First-principles data

When Cu₃AuAl₄ (space group P4/mmm) (with the lattice vectors of Rh₃AuAl₄) is calculated with DFT-r2SCAN, the avg. NN distance rNN is 2.603 Å and the average nearest-neighbor distance at the 8-coordinate Cu site is 2.579 Å.
We ran DFT-r2SCAN on scandium(III) sulfide (space group C2/m) (-2.25% strain along the [010] axis, no transverse cell relaxation) and found that its lowest zone-center optical phonon frequency (negative if imaginary) is 85.63 cm-1, its ε∞ (isotropic average) is 7.277 and its directionally averaged long-wavelength refractive index is 2.698.
We ran DFT-r2SCAN on Au₇Cu (space group Fmmm) and found that its near-Fermi-level density of states (DOS, window half-width ≈ 0.2 eV) is 0.266 states/eV per atom.
When Pd₃InC (space group Pm3̄m) is calculated with PBEsol+DMFT, the maximum long-time d-shell magnetic moment in the paramagnetic phase is 0.015 μB, the max. d-shell μ_inst is 0.832 μB and the quasiparticle mass enhancement is 1.028.